First-principles data

| Formula | Symmetry | Case | Functional | Remark | Surface energy [J/m2] |
|---|---|---|---|---|---|
| monoclinic Sn3Se4 (110) | C2/m, No. 12 | slab thickness = 7.6 Å | DFT (r2SCAN) | - | 0.24 |
| CoPt | P4/nmm | (001) surface, 21.7 Å film | MEAM (force field) | - | 2.23 |
| tetragonal La4Sn2O (100) | I4/mmm, No. 139 | slab thickness = 12.1 Å | MACE-MPA-0 (machine-learned potential) | - | 0.69 |
| tetragonal NaBeP (100) | P4/nmm, No. 129 | slab thickness = 13.1 Å | PBEsol+D3(BJ) | - | 1.02 |
| rhombohedral UPt (11-20) | R-3m, No. 166 | slab thickness = 8.5 Å | PBEsol+SOC | doubtful | 1.86 |
| tetragonal LuCuAs2 (100) | P4/nmm, No. 129 | slab thickness = 5.7 Å | mBEEF | doubtful: it includes the strain energy of another functional's geometry | 1.26 |
| tetragonal VRhNiZn (110) | P4mm, No. 99 | slab thickness = 5.7 Å | PET-OMat-S (machine-learned potential) | - | 2.00 |
| trigonal NaRhS2 (10-10) | P-3m1, No. 164 | slab thickness = 9.3 Å | DFT (r2SCAN) | - | 0.84 |
| rhombohedral Sc2InS (11-20) | R3m, No. 160 | slab thickness = 3.5 Å | rev-vdW-DF2 | doubtful: it includes the strain energy of another functional's geometry | 1.21 |
| tetragonal ordered Hf0.8Ti0.2N (110) | I4/m, No. 87 | slab thickness = 5.0 Å | MS-B86bl | doubtful: it includes the strain energy of another functional's geometry | 2.18 |
| rhombohedral Sc2AsSe (11-20) | R-3m, No. 166 | slab thickness = 5.7 Å | DFT (r2SCAN) | - | 1.27 |
| Co4Ni | C2/m | (100) surface, 10.6 Å film | MS0 | doubtful: it includes the strain energy of another functional's geometry | 2.70 |
| tetragonal Ti2Rh (110) | I4/mmm, No. 139 | slab thickness = 10.7 Å | hybrid DFT (HSE06) | doubtful: it includes the strain energy of another functional's geometry | 2.36 |
| Nb2B3 | Cmcm | (001) surface, 6.2 Å film | hybrid DFT (HSE06) | doubtful: it includes the strain energy of another functional's geometry | 3.38 |
| monoclinic Ta2Co3Cu3 (010) | Cm, No. 8 | slab thickness = 5.4 Å | hybrid DFT (HSE06) | doubtful: it includes the strain energy of another functional's geometry | 2.69 |
| orthorhombic CoPt5 (100) | Cmmm, No. 65 | slab thickness = 7.7 Å | DFT (r2SCAN) | - | 2.15 |
| rhombohedral Pd3NiSb8 (0001) | R-3, No. 148 | slab thickness = 11.1 Å | DFT (r2SCAN) | - | 0.88 |
| tetragonal ordered Mg0.5Zn0.5S (110) | I-42d, No. 122 | slab thickness = 5.9 Å | hybrid DFT (HSE06) | - | 0.57 |
| tetragonal YbNi4As2 (001) | P4_2/mnm, No. 136 | slab thickness = 9.2 Å | MS1 | doubtful: it includes the strain energy of another functional's geometry | 1.64 |
| tetragonal TiAl8 (001) | I4/mmm, No. 139 | slab thickness = 3.9 Å | PET-MAD-S 1.6 (machine-learned potential) | - | 1.26 |
| tetragonal NiCu2Al3 (110) | P4/mmm, No. 123 | slab thickness = 10.4 Å | r2SCAN+rVV10 | - | 1.48 |
| hexagonal Ba2Ga3Si (11-20) | P-6m2, No. 187 | slab thickness = 6.5 Å | SevenNet-l3i5 (machine-learned potential) | - | 0.51 |
| TiTaIr2 | P4/mmm | (110) surface, 10.2 Å film | r2SCAN-L | doubtful: it includes the strain energy of another functional's geometry | 2.42 |
| D03 Ta3W (110) | - | slab thickness = 6.9 Å | PET-OMat-S (machine-learned potential) | - | 2.47 |